First-principles data

When In<sub>2</sub>GaN<sub>2</sub>As (Imm2) is calculated with DFT (r2SCAN), the lowest ω<sub>opt</sub>(Γ) (< 0 if imaginary) is 92.67 1/cm.